Relaxed structures from a DFT study of Nb on Al's site in InAl7N8 (Cm)

They can include metastable forms and reference structures, such as a clean host or a free molecule. Learned potentials proposed many of the starting structures, and made any amorphous part.

A periodic cell (Al27In4N32Nb, charge -4, atomic moments summing to 1.3 μB), relaxed in r2SCAN with forces of up to 0.17 eV/Å left:
64
Lattice="-5.0701 6.3149 5.4776 5.0701 6.3149 -5.4776 -5.1002 6.3149 -5.4806" pbc="T T T"
Al -0.002 11.083 -8.258
N -0.738 9.473 -7.497
Al -2.616 9.482 -7.335
Al -2.608 12.609 -7.293
Al -2.723 15.809 -7.336
N -0.78 12.385 -7.194
N -3.159 9.49 -5.474
N 1.984 9.524 -5.509
In -0.111 9.553 -5.51
N -3.046 12.638 -5.452
N -3.208 15.742 -5.45
N 1.839 6.314 -5.45
In -4.93 6.45 -5.187
Al -2.588 7.801 -4.55
N -0.642 7.775 -4.558
Al 2.36 7.928 -4.529
N -5.74 10.985 -4.518
Al -2.554 11.077 -4.515
Al -2.575 14.194 -4.495
N -5.746 14.338 -4.487
N -5.781 17.263 -4.49
N -0.692 11.231 -4.429
N -3.128 4.65 -2.761
Al -0.026 4.684 -2.793
Al -0.182 7.879 -2.76
Al -5.11 11.081 -2.767
Al -5.087 14.248 -2.75
N 1.861 4.739 -2.721
Nb -4.918 7.794 -2.701
N 1.775 7.861 -2.692
N -2.729 8.001 -2.701
N -3.175 11.071 -2.698
Al -0.036 11.145 -2.688
N -3.193 14.223 -2.683
N -0.722 6.236 -2.023
N -6.012 9.719 -2.028
Al -2.641 6.317 -1.863
Al -7.547 12.596 -1.909
N -5.637 12.675 -1.925
Al -2.505 3.147 -1.812
N -0.585 3.156 -1.798
Al -2.443 9.538 -1.773
N -0.525 9.536 -1.807
N -0.669 12.646 -1.767
Al -2.573 12.653 -1.759
In -4.997 9.175 -0.244
In -0.042 6.346 -0.068
N -7.764 12.502 -0.108
Al -0.049 3.166 0.035
Al -5.083 6.443 -0.025
N -2.862 9.532 0.048
Al -0.042 9.515 0.034
Al -5.221 12.551 -0.025
N -3.077 6.293 0.054
N -0.944 1.881 0.947
Al -2.53 4.711 0.945
Al -2.528 7.919 0.933
Al -7.516 10.958 0.891
N -5.644 10.979 0.93
Al -2.548 11.093 0.959
N -5.828 7.735 1.168
N -3.235 4.784 2.704
Al -5.103 7.855 2.834
N -3.174 7.88 2.754

A periodic cell (Al27In4N32Nb, charge -3, atomic moments summing to 0.7 μB), relaxed in r2SCAN with forces of up to 0.30 eV/Å left:
64
Lattice="-5.0701 6.3149 5.4776 5.0701 6.3149 -5.4776 -5.1002 6.3149 -5.4806" pbc="T T T"
Al 0.003 11.004 -8.177
N -0.719 9.424 -7.458
Al -2.597 9.461 -7.321
Al -2.498 12.617 -7.317
Al -2.964 15.809 -7.295
N -0.636 12.438 -7.237
N -3.12 9.482 -5.466
In -0.008 9.525 -5.494
N 2.098 9.485 -5.458
N -2.981 12.666 -5.497
In -5.012 6.324 -5.427
N 1.923 6.295 -5.448
Al -5.081 9.482 -5.401
N -3.306 15.774 -5.41
Al -2.493 7.87 -4.552
N -5.821 8.011 -4.594
Al -2.505 11.107 -4.554
N -0.62 7.762 -4.546
Al 2.51 7.887 -4.528
N -5.738 10.961 -4.467
N -0.655 11.22 -4.502
Al -2.572 14.232 -4.508
N -5.72 14.254 -4.43
N -5.713 17.299 -4.421
Al -0.002 4.714 -2.763
N -2.999 7.827 -2.791
Al -0.118 7.854 -2.757
N -3.072 11.172 -2.774
N -3.146 4.687 -2.719
N 1.9 4.736 -2.714
N 1.809 7.827 -2.736
Al -5.005 10.968 -2.7
Al -0.118 11.104 -2.739
Al -5.07 14.188 -2.704
N -3.176 14.255 -2.673
Nb -5.239 8.279 -2.492
N -0.704 6.256 -1.991
N -6.282 9.778 -1.995
Al -2.759 9.462 -1.851
Al -7.555 12.565 -1.852
N -0.693 12.642 -1.878
Al -2.467 3.163 -1.799
N -0.548 3.171 -1.787
Al -2.597 6.303 -1.842
N -0.571 9.473 -1.846
N -5.628 12.612 -1.828
Al -2.558 12.672 -1.808
In -4.941 9.333 -0.095
N -3.101 6.309 0.032
In 0.022 6.301 -0.04
Al -5.082 6.451 -0.02
N -7.978 12.591 -0.016
Al -5.085 12.566 0.008
N -2.689 9.487 0.088
Al -0.205 9.469 0.053
Al -7.589 10.987 0.925
Al -2.528 4.735 0.984
Al -2.489 7.872 0.973
N -5.696 11.063 0.96
Al -2.481 11.067 0.982
N -5.804 7.783 1.151
N -3.315 4.816 2.719
Al -5.075 7.87 2.812
N -3.152 7.856 2.785

A periodic cell (Al27In4N32Nb, charge -1, atomic moments summing to 2 μB), relaxed in r2SCAN with forces of up to 0.17 eV/Å left:
64
Lattice="-5.0701 6.3149 5.4776 5.0701 6.3149 -5.4776 -5.1002 6.3149 -5.4806" pbc="T T T"
Al -0.022 10.969 -8.197
N -0.742 9.429 -7.448
Al -2.62 9.467 -7.32
Al -2.54 12.572 -7.276
Al -2.724 15.842 -7.285
N -0.676 12.368 -7.189
In -5.056 6.326 -5.462
N 1.913 6.309 -5.452
Al -5.104 9.497 -5.475
N -3.151 9.477 -5.463
In -0.019 9.519 -5.496
N 2.086 9.493 -5.474
N -3.007 12.633 -5.451
N -3.208 15.786 -5.428
Al 2.518 7.903 -4.552
N -5.801 8.043 -4.602
N -0.617 7.782 -4.503
Al -2.495 7.891 -4.546
N -5.745 10.957 -4.488
Al -2.549 11.059 -4.517
Al -2.562 14.209 -4.511
N -5.754 14.319 -4.463
N -5.745 17.27 -4.458
N -0.684 11.176 -4.444
Al -0.019 4.733 -2.763
N -3.005 7.898 -2.751
N -3.172 4.711 -2.723
N 1.879 4.734 -2.724
Al -0.021 7.87 -2.741
N 1.934 7.869 -2.706
N -3.194 11.037 -2.706
Al -5.108 11.11 -2.741
Al -0.044 11.088 -2.72
Al -5.097 14.223 -2.726
N -3.193 14.229 -2.697
Nb -5.177 7.936 -2.542
N -0.692 6.293 -1.987
N -5.986 9.75 -1.932
N -0.725 12.627 -1.924
Al -2.497 3.161 -1.821
N -0.582 3.173 -1.827
Al -2.59 6.317 -1.832
Al -2.495 9.457 -1.819
N -0.552 9.476 -1.813
Al -7.586 12.629 -1.842
Al -2.602 12.633 -1.815
N -5.668 12.673 -1.832
In -5.044 9.373 -0.068
N -3.122 6.311 0.034
In -0.004 6.33 -0.029
Al -5.098 6.352 0.036
N -2.903 9.492 0.026
Al -0.046 9.48 0.048
N -8.015 12.624 -0.005
Al -5.099 12.606 0.013
Al -7.59 11.036 0.942
Al -2.532 4.739 0.962
Al -2.531 7.898 0.955
N -5.713 11.117 0.971
Al -2.526 11.061 0.962
N -5.783 7.769 1.09
N -3.228 4.792 2.747
Al -5.099 7.876 2.785
N -3.183 7.876 2.766

A periodic cell (Al27In4N32Nb, charge +1, atomic moments summing to 0.8 μB), relaxed in r2SCAN with forces of up to 0.21 eV/Å left:
64
Lattice="-5.0701 6.3149 5.4776 5.0701 6.3149 -5.4776 -5.1002 6.3149 -5.4806" pbc="T T T"
Al -0.021 10.968 -8.206
N -0.742 9.448 -7.436
Al -2.623 9.462 -7.314
Al -2.562 12.583 -7.276
Al -2.698 15.826 -7.281
N -0.617 12.495 -7.206
N -2.977 6.319 -5.475
Al -0.038 6.319 -5.451
N 1.909 6.309 -5.458
N -3.163 9.471 -5.456
In -0.011 9.483 -5.489
N 2.095 9.484 -5.48
In -5.095 12.647 -5.48
N -2.99 12.625 -5.456
Al -0.02 12.599 -5.372
Al -5.126 15.791 -5.428
N -3.182 15.792 -5.435
Al 2.482 7.896 -4.563
N -5.796 8.048 -4.586
N -0.642 7.788 -4.465
Al -2.514 7.889 -4.55
N -5.747 10.948 -4.47
Al -2.552 11.046 -4.517
Al -2.552 14.208 -4.523
N -5.76 14.327 -4.462
N -5.756 17.274 -4.462
N -0.682 11.141 -4.439
N -3.185 4.716 -2.715
N 1.892 4.743 -2.718
Al -0.018 4.756 -2.736
Nb -5.189 7.89 -2.696
N -3.108 7.896 -2.716
Al -0.001 7.874 -2.721
N 1.955 7.871 -2.707
N -3.189 11.026 -2.707
Al -5.094 11.104 -2.735
Al -0.024 11.072 -2.715
Al -5.1 14.225 -2.726
N -3.188 14.226 -2.716
N -0.697 6.314 -1.959
N -0.727 12.639 -1.967
N -5.879 9.603 -1.927
Al -2.502 3.153 -1.831
N -0.584 3.169 -1.843
Al -2.571 6.281 -1.81
Al -2.473 9.487 -1.81
N -0.554 9.473 -1.805
Al -7.591 12.64 -1.835
Al -2.611 12.634 -1.829
N -5.672 12.654 -1.817
Al 0 3.212 -0.022
N -3.148 6.311 0.032
In -5.064 9.49 0.02
N -2.961 9.475 0.006
Al -2.53 4.732 0.959
N -5.739 7.786 1
Al -2.533 7.895 0.959
Al -7.619 11.056 0.954
Al -2.535 11.057 0.955
N -5.744 11.172 1.005
N -3.189 4.772 2.76
Al -5.091 7.883 2.75
N -3.182 7.877 2.759
In -5.049 6.303 5.44

A periodic cell (Al55In8N64Nb, charge +2), relaxed in r2SCAN with forces of up to 0.11 eV/Å left:
128
Lattice="-10.1702 -6.3149 -0.003 10.1702 -6.3149 0.003 0.0301 -6.3149 10.9582" pbc="T T T"
N -2.939 -9.47 0.008
Al -0.113 -9.44 0.012
Al -5.075 -6.355 0.002
N -3.16 -6.31 0.027
N 2.124 -6.301 0.002
Al 5.079 -6.301 0.038
N 7.04 -6.317 0.033
N -2.959 -3.167 0.011
Al -0.021 -3.171 0.035
N 1.93 -3.163 0.026
Al -2.532 -11.047 0.961
Nb 2.475 -11.044 0.961
N -0.606 -10.937 1.016
Al -7.616 -7.96 0.977
N -0.659 -7.989 1.021
Al -2.536 -7.886 0.964
Al 7.635 -7.904 0.971
N -5.75 -7.772 1.009
Al 2.568 -7.821 0.979
N 4.436 -7.78 1.017
N -5.764 -4.842 1.013
N 4.439 -4.842 1.018
Al -2.523 -4.739 0.961
Al 2.56 -4.734 0.958
N -0.653 -4.627 1.02
N -0.653 -1.71 1.027
N -3.158 -11.069 2.763
Al 5.102 -11.062 2.816
Al -0.084 -11.036 2.797
N 1.888 -11.036 2.832
N -8.26 -7.914 2.766
Al -5.09 -7.878 2.76
N -3.18 -7.869 2.762
Al -0.01 -7.906 2.763
N 1.914 -7.912 2.764
Al 5.089 -7.865 2.764
N 6.996 -7.881 2.769
N -3.181 -4.753 2.76
Al 5.089 -4.752 2.76
Al -0.002 -4.72 2.762
N 1.914 -4.719 2.76
Al -0.01 -1.606 2.769
N -0.717 -9.461 3.53
N -5.8 -6.309 3.518
N 4.38 -6.311 3.524
N -0.707 -3.162 3.525
Al 2.499 -12.684 3.711
Al -2.504 -12.636 3.665
N -0.577 -12.637 3.67
Al -7.573 -9.487 3.662
N -5.654 -9.472 3.66
Al -2.61 -9.464 3.661
N 4.514 -9.466 3.667
Al 7.58 -9.472 3.663
Al 2.612 -9.414 3.711
Al -2.487 -6.316 3.658
N -0.568 -6.316 3.664
Al 2.493 -6.302 3.664
In -5.063 -12.629 5.478
N -2.954 -12.63 5.49
Al -0.019 -12.632 5.527
N 1.936 -12.629 5.519
In -10.149 -9.473 5.475
N -8.038 -9.468 5.486
Al -5.092 -9.471 5.514
N -3.143 -9.472 5.508
In 0.013 -9.47 5.487
N 2.125 -9.473 5.502
Al 5.086 -9.472 5.532
N 7.028 -9.473 5.508
In -5.058 -6.315 5.483
N -2.952 -6.313 5.483
Al -0.009 -6.314 5.516
N 1.946 -6.318 5.509
Al -2.525 -14.208 6.435
Al 2.564 -14.207 6.435
Al -2.525 -11.052 6.435
Al 7.65 -11.052 6.435
Al -7.607 -11.049 6.419
Al 2.567 -11.05 6.447
Al -2.525 -7.892 6.433
Al 2.562 -7.894 6.438
N -0.648 -14.099 6.493
N -0.646 -11.163 6.497
N -5.732 -10.937 6.491
N 4.442 -10.939 6.497
N -5.732 -8.006 6.489
N 4.438 -8.004 6.496
N -0.648 -7.779 6.491
N -0.644 -4.848 6.489
N -3.167 -14.221 8.245
Al 0.001 -14.183 8.228
N 1.918 -14.178 8.238
N -8.249 -11.067 8.24
Al 0.009 -11.068 8.236
N 1.924 -11.068 8.248
Al -5.073 -11.031 8.225
N -3.165 -11.033 8.246
Al 5.093 -11.035 8.239
N 7.007 -11.032 8.243
Al -5.074 -7.904 8.224
N -3.163 -7.917 8.244
Al 0.004 -7.882 8.225
N 1.92 -7.882 8.244
Al 5.094 -7.918 8.233
Al 0.002 -4.751 8.222
N -0.691 -12.628 9.003
N -5.783 -9.473 8.999
N 4.399 -9.472 9.01
N -0.696 -6.314 8.979
Al -2.485 -15.785 9.119
N -0.56 -15.786 9.132
Al 2.51 -15.768 9.06
Al -7.555 -12.642 9.06
N -5.65 -12.626 9.146
Al -2.574 -12.628 9.125
Al 2.619 -12.621 9.129
Al 7.577 -12.631 9.121
Al -2.467 -9.476 9.126
N -0.551 -9.47 9.147
Al 2.511 -9.479 9.131
N 4.539 -12.633 9.152
N 1.936 -15.732 10.95
N -8.049 -12.669 10.94
In 10.113 -12.665 10.935
In -5.013 -9.427 10.922
In -5.029 -15.789 10.954
In 0.041 -12.619 10.951

A periodic cell (Al55In8N64Nb, atomic moments summing to 1.5 μB), relaxed in r2SCAN:
128
Lattice="-10.1702 -6.3149 -0.003 10.1702 -6.3149 0.003 0.0301 -6.3149 10.9582" pbc="T T T"
N -2.928 -9.483 0.008
Al -5.111 -6.346 0.022
N -3.159 -6.326 0.02
In 0.009 -6.307 0.003
N 2.12 -6.275 0.006
Al 5.082 -6.315 0.039
N 7.039 -6.309 0.034
In -5.107 -3.183 0.012
N -2.983 -3.158 0.007
Al -0.025 -3.167 0.043
N 1.925 -3.187 0.03
Al -2.486 -11.054 0.959
Nb 2.301 -10.996 0.976
N -0.564 -10.926 1.02
Al -7.598 -7.955 0.951
N -0.681 -7.984 1.028
Al -2.548 -7.886 0.964
Al 7.63 -7.904 0.961
N -5.724 -7.816 1.018
Al 2.562 -7.828 0.951
N 4.438 -7.776 1.016
N -5.72 -4.905 1.01
N 4.439 -4.855 1.022
Al -2.554 -4.74 0.954
Al 2.559 -4.732 0.961
N -0.673 -4.625 1.021
N -0.663 -1.699 1.022
N -3.155 -11.071 2.759
Al -0.043 -11.039 2.826
N -8.256 -7.908 2.764
Al -5.093 -7.88 2.762
N -3.185 -7.874 2.771
Al -0.013 -7.909 2.76
N 1.911 -7.913 2.765
Al 5.079 -7.881 2.76
N 6.99 -7.881 2.769
Al -5.104 -4.766 2.754
N -3.183 -4.76 2.769
Al 5.093 -4.758 2.759
Al -0.01 -4.72 2.758
N 1.911 -4.716 2.767
Al -0.007 -1.6 2.76
N 1.844 -11.019 2.999
N -0.728 -9.457 3.537
N -5.803 -6.325 3.533
N 4.382 -6.316 3.527
N -0.708 -3.16 3.526
Al -2.499 -12.642 3.661
N -0.589 -12.649 3.678
Al 2.488 -12.65 3.716
Al -7.571 -9.475 3.656
N -5.649 -9.481 3.669
Al -2.606 -9.465 3.661
N 4.521 -9.474 3.673
Al 7.572 -9.479 3.655
Al 2.611 -9.446 3.714
Al -2.491 -6.315 3.657
N -0.569 -6.313 3.669
Al 2.491 -6.311 3.656
In -5.065 -12.627 5.481
N -2.957 -12.628 5.489
Al -0.011 -12.633 5.526
N 1.938 -12.641 5.541
In -10.147 -9.472 5.475
N -8.034 -9.47 5.484
Al -5.091 -9.473 5.522
N -3.145 -9.472 5.51
In 0.029 -9.468 5.482
N 2.135 -9.456 5.524
Al 5.087 -9.476 5.521
N 7.035 -9.476 5.51
In -5.057 -6.316 5.482
N -2.948 -6.317 5.489
Al -0.005 -6.314 5.517
N 1.95 -6.311 5.508
Al -2.524 -14.207 6.434
Al 2.569 -14.208 6.437
Al -2.521 -11.051 6.437
Al 7.654 -11.055 6.438
Al -7.605 -11.045 6.434
Al 2.562 -11.048 6.445
Al -2.52 -7.894 6.439
Al 2.571 -7.89 6.44
N -0.651 -14.098 6.491
N -0.643 -11.161 6.495
N -5.729 -10.936 6.496
N 4.442 -10.939 6.495
N -5.724 -8.007 6.498
N 4.449 -8.009 6.493
N -0.645 -7.778 6.494
N -0.638 -4.849 6.495
N -3.16 -14.229 8.241
Al 0.005 -14.182 8.227
N 1.919 -14.165 8.22
Al 5.097 -14.226 8.244
N -8.241 -11.064 8.247
Al 0.008 -11.065 8.239
N 1.923 -11.064 8.248
Al 10.181 -11.067 8.239
Al -5.073 -11.031 8.237
N -3.159 -11.032 8.244
Al 5.092 -11.036 8.235
N 7.006 -11.037 8.244
N -3.16 -7.91 8.247
Al 0.011 -7.877 8.232
N 1.923 -7.891 8.222
Al 5.102 -7.916 8.232
N -0.692 -12.628 9.005
N -5.782 -9.47 9.004
N 4.4 -9.473 9.008
N -0.69 -6.312 8.998
Al -2.48 -15.789 9.119
N -0.574 -15.782 9.117
Al 2.501 -15.745 9.089
Al -7.538 -12.661 9.08
N -5.626 -12.636 9.121
Al -2.582 -12.631 9.133
Al 2.61 -12.62 9.136
N 4.536 -12.629 9.15
Al 7.595 -12.63 9.134
Al -2.48 -9.473 9.139
N -0.557 -9.468 9.149
Al 2.505 -9.473 9.138
N 1.872 -15.58 10.883
N -7.993 -12.793 10.869
In 0.054 -6.351 10.942
Al -0.045 -15.726 10.956
In 5.154 -9.495 10.954

A periodic cell (Al55In8N64Nb, charge +1, atomic moments summing to 0.8 μB), relaxed in r2SCAN:
128
Lattice="-10.1702 -6.3149 -0.003 10.1702 -6.3149 0.003 0.0301 -6.3149 10.9582" pbc="T T T"
N -2.933 -9.479 0.011
Al -0.086 -9.424 0.007
Al -5.083 -6.352 0.019
N -3.157 -6.319 0.026
N 2.12 -6.292 0.007
Al 5.078 -6.318 0.039
N 7.04 -6.315 0.034
N -2.971 -3.163 0.01
Al -0.023 -3.173 0.037
N 1.927 -3.181 0.026
Al -2.506 -11.053 0.962
Nb 2.41 -11.078 0.96
N -0.577 -10.935 1.018
Al -7.613 -7.967 0.959
N -0.671 -7.989 1.026
Al -2.541 -7.888 0.967
Al 7.633 -7.905 0.968
N -5.744 -7.796 1.01
Al 2.558 -7.834 0.961
N 4.433 -7.789 1.019
N -5.734 -4.887 1.024
N 4.441 -4.855 1.02
Al -2.535 -4.739 0.958
Al 2.56 -4.738 0.962
N -0.662 -4.626 1.021
N -0.654 -1.706 1.022
N -3.156 -11.069 2.761
Al 5.091 -11.081 2.792
Al -0.049 -11.033 2.812
N -8.258 -7.902 2.76
Al -5.095 -7.878 2.76
N -3.185 -7.873 2.768
Al -0.01 -7.903 2.762
N 1.913 -7.908 2.767
Al 5.087 -7.875 2.764
N 6.997 -7.878 2.77
Al 10.162 -7.916 2.768
N -3.179 -4.756 2.766
Al 5.091 -4.755 2.761
Al -0.004 -4.718 2.76
N 1.913 -4.713 2.767
N 1.882 -10.999 2.913
N -0.717 -9.459 3.532
N -5.805 -6.319 3.532
N 4.385 -6.316 3.526
N -0.706 -3.159 3.525
Al 2.489 -12.656 3.715
Al -2.494 -12.636 3.661
N -0.573 -12.638 3.673
Al -7.569 -9.476 3.657
N -5.65 -9.474 3.665
Al -2.604 -9.465 3.661
N 4.521 -9.473 3.671
Al 7.577 -9.474 3.66
Al 2.615 -9.419 3.719
Al -2.488 -6.317 3.658
N -0.568 -6.311 3.667
Al 2.495 -6.304 3.658
In -5.062 -12.627 5.481
N -2.952 -12.628 5.487
Al -0.015 -12.63 5.529
N 1.937 -12.632 5.531
In -10.149 -9.471 5.476
N -8.036 -9.468 5.482
Al -5.092 -9.472 5.52
N -3.144 -9.472 5.508
In 0.02 -9.47 5.486
N 2.131 -9.46 5.516
Al 5.089 -9.473 5.528
N 7.034 -9.473 5.511
In -5.058 -6.319 5.49
N -2.951 -6.317 5.487
Al -0.008 -6.314 5.515
N 1.947 -6.31 5.507
Al -2.523 -14.206 6.435
Al 2.564 -14.209 6.438
Al -2.523 -11.05 6.437
Al 7.652 -11.054 6.436
Al -7.604 -11.044 6.425
Al 2.563 -11.046 6.447
Al -2.522 -7.895 6.436
Al 2.57 -7.888 6.435
N -0.648 -14.096 6.494
N -0.645 -11.161 6.498
N -5.73 -10.937 6.497
N 4.441 -10.938 6.496
N -5.73 -8.009 6.499
N 4.446 -8.005 6.497
N -0.646 -7.777 6.493
N -0.641 -4.849 6.492
N -3.161 -14.227 8.244
Al 0.003 -14.182 8.23
N 1.918 -14.174 8.233
Al 5.094 -14.227 8.241
N -8.247 -11.065 8.243
Al 0.009 -11.069 8.239
N 1.924 -11.067 8.248
Al 10.174 -11.064 8.231
Al -5.072 -11.031 8.233
N -3.162 -11.032 8.245
Al 5.094 -11.035 8.237
N 7.008 -11.036 8.245
N -3.163 -7.914 8.246
Al 0.007 -7.884 8.226
N 1.922 -7.89 8.228
Al 5.102 -7.918 8.234
N -0.694 -12.628 9.006
N -5.788 -9.476 9.009
N 4.399 -9.473 9.011
N -0.69 -6.315 8.99
Al -2.481 -15.788 9.122
N -0.567 -15.784 9.126
Al 2.499 -15.757 9.09
Al -7.544 -12.653 9.051
N -5.638 -12.633 9.138
Al -2.58 -12.63 9.128
Al 2.612 -12.622 9.136
Al 7.586 -12.632 9.127
Al -2.476 -9.475 9.133
N -0.555 -9.471 9.148
Al 2.508 -9.478 9.133
N 4.536 -12.631 9.15
N 1.891 -15.668 10.932
N -8.021 -12.74 10.881
In -0.012 -6.353 10.937
In -5.022 -15.803 10.952
In 0.04 -12.624 10.957
In -5.047 -9.477 10.952

A periodic cell (Al27In4N32Nb, charge +2), relaxed in HSE06 with forces of up to 0.30 eV/Å left:
64
Lattice="-5.0701 6.3149 5.4776 5.0701 6.3149 -5.4776 -5.1002 6.3149 -5.4806" pbc="T T T"
Al -0.035 11.036 -8.202
Al -2.615 9.489 -7.369
N -0.733 9.47 -7.43
Al -2.521 12.628 -7.3
N -0.598 12.624 -7.288
Al -2.625 15.792 -7.298
N 1.928 6.318 -5.453
N -3.18 9.506 -5.473
In 0.047 9.52 -5.515
N 2.127 9.465 -5.468
In -5.09 12.637 -5.478
N -2.989 12.642 -5.477
N -3.176 15.783 -5.453
Al -0.041 12.636 -5.432
Al -5.123 15.778 -5.43
N -0.689 7.796 -4.472
Nb -2.605 7.897 -4.521
Al 2.553 7.893 -4.519
N -5.698 7.997 -4.47
N -5.757 10.953 -4.466
Al -2.537 11.118 -4.506
N -0.669 11.147 -4.469
Al -2.549 14.21 -4.526
N -5.761 14.313 -4.467
N -5.757 17.25 -4.462
N -3.188 4.718 -2.709
Al -0.022 4.762 -2.725
N 1.892 4.765 -2.716
Al -5.171 7.906 -2.687
N -3.197 7.908 -2.666
Al 0.008 7.88 -2.67
N 1.906 7.879 -2.719
Al -5.107 11.028 -2.725
N -3.187 11.027 -2.715
Al -0.015 11.066 -2.727
Al -5.102 14.227 -2.732
N -3.191 14.227 -2.718
N -0.723 6.323 -1.955
N -0.721 12.628 -1.973
N -5.807 9.477 -1.95
Al -7.576 12.614 -1.89
Al -2.501 3.144 -1.836
N -0.583 3.161 -1.824
Al -2.598 6.262 -1.768
Al -2.487 9.525 -1.767
N -0.583 9.473 -1.813
N -5.668 12.632 -1.811
Al -2.614 12.64 -1.84
Al -0.099 3.186 0.016
N -3.161 6.31 0.045
In -5.082 9.472 0.001
N -2.979 9.475 0.028
N -8.073 12.603 -0.008
Al -5.07 12.588 0.007
In -0.073 12.595 -0.028
Al -2.533 4.737 0.965
N -5.742 7.789 1.011
Al -2.535 7.893 0.957
Al -7.615 10.988 0.975
Al -2.541 11.049 0.965
N -5.748 11.171 1.008
Al -5.091 7.878 2.747
N -3.175 4.747 2.764
N -3.172 7.875 2.776

A periodic cell (Al27In4N32Nb, charge +1, net moment 1 μB), relaxed in HSE06:
64
Lattice="-5.0701 6.3149 5.4776 5.0701 6.3149 -5.4776 -5.1002 6.3149 -5.4806" pbc="T T T"
Al -0.036 11.037 -8.195
N -0.737 9.474 -7.429
Al -2.625 9.502 -7.343
Al -2.523 12.632 -7.298
N -0.605 12.624 -7.285
Al -2.631 15.789 -7.302
N 1.94 6.319 -5.453
In 0.015 9.47 -5.494
N 2.122 9.466 -5.473
N -3.23 9.584 -5.5
In -5.089 12.637 -5.476
N -2.988 12.652 -5.474
N -3.173 15.769 -5.451
Al -0.04 12.627 -5.432
Al -5.119 15.777 -5.431
N -0.651 7.76 -4.467
Nb -2.678 7.87 -4.525
Al 2.562 7.895 -4.522
N -5.678 8.002 -4.469
N -5.768 10.958 -4.464
Al -2.542 11.104 -4.522
N -0.668 11.142 -4.473
Al -2.546 14.209 -4.522
N -5.76 14.314 -4.464
N -5.749 17.253 -4.46
N -3.189 4.729 -2.713
Al -0.027 4.762 -2.728
N 1.888 4.775 -2.721
Al -5.147 7.91 -2.675
Al -0.003 7.868 -2.698
N 1.909 7.877 -2.719
Al -5.101 11.027 -2.728
N -3.182 11.035 -2.713
Al -0.019 11.063 -2.731
Al -5.105 14.229 -2.726
N -3.191 14.231 -2.717
N -3.215 7.944 -2.578
N -0.718 12.628 -1.972
N -0.726 6.317 -1.947
N -5.815 9.481 -1.947
Al -7.569 12.606 -1.9
Al -2.508 3.154 -1.834
N -0.595 3.162 -1.834
Al -2.607 6.292 -1.77
Al -2.482 9.521 -1.764
N -0.572 9.472 -1.809
N -5.657 12.626 -1.821
Al -2.611 12.64 -1.837
N -8.052 12.53 -0.069
Al -0.079 3.2 0.008
In -5.069 9.466 -0.004
N -2.968 9.487 0.041
Al -5.074 12.602 0.019
In -0.034 12.596 -0.028
N -3.162 6.311 0.052
Al -2.54 4.732 0.957
N -5.737 7.786 1.01
Al -2.535 7.899 0.962
Al -7.611 10.987 0.963
Al -2.532 11.058 0.968
N -5.741 11.157 1.003
N -3.18 4.739 2.749
Al -5.09 7.88 2.75
N -3.171 7.88 2.776

A periodic cell (Al27In4N32Nb, net moment 2 μB), relaxed in HSE06:
64
Lattice="-5.0701 6.3149 5.4776 5.0701 6.3149 -5.4776 -5.1002 6.3149 -5.4806" pbc="T T T"
Al -0.031 11.038 -8.196
N -0.73 9.474 -7.432
Al -2.622 9.514 -7.349
Al -2.528 12.632 -7.297
N -0.617 12.613 -7.279
Al -2.639 15.788 -7.298
N -3.254 9.668 -5.556
Al -0.025 6.293 -5.454
N 1.944 6.315 -5.461
In -0.009 9.445 -5.475
N 2.117 9.464 -5.478
In -5.086 12.635 -5.476
N -2.986 12.667 -5.469
Al -0.034 12.623 -5.433
Al -5.116 15.78 -5.429
N -3.172 15.763 -5.445
N -0.63 7.74 -4.476
Al 2.566 7.892 -4.528
N -5.664 8.007 -4.47
Nb -2.784 7.953 -4.503
N -5.776 10.96 -4.465
Al -2.537 11.107 -4.531
N -0.664 11.147 -4.474
Al -2.54 14.215 -4.52
N -5.758 14.314 -4.464
N -5.748 17.258 -4.46
N -3.185 4.729 -2.712
Al -0.022 4.761 -2.732
N 1.891 4.783 -2.734
Al -5.143 7.904 -2.662
Al -0.015 7.867 -2.732
N 1.914 7.875 -2.719
Al -5.101 11.022 -2.732
N -3.18 11.024 -2.717
Al -0.022 11.062 -2.73
Al -5.105 14.225 -2.724
N -3.19 14.227 -2.718
N -3.252 7.926 -2.484
N -0.721 12.629 -1.97
N -0.719 6.313 -1.945
N -5.826 9.484 -1.946
Al -7.566 12.596 -1.875
Al -2.514 3.156 -1.836
N -0.605 3.161 -1.843
Al -2.605 6.299 -1.765
Al -2.479 9.494 -1.766
N -0.566 9.47 -1.805
N -5.648 12.62 -1.835
Al -2.608 12.633 -1.833
N -8.034 12.482 -0.085
Al -0.074 3.211 -0.005
In -5.056 9.463 -0.012
N -2.958 9.49 0.05
In 0.022 12.594 -0.031
N -3.159 6.302 0.065
Al -7.598 11.003 0.95
Al -2.546 4.724 0.96
N -5.73 7.784 1.008
Al -2.533 7.896 0.967
N -5.725 11.139 1.004
Al -2.525 11.068 0.96
N -3.184 4.733 2.746
Al -5.088 7.877 2.753
N -3.168 7.879 2.779
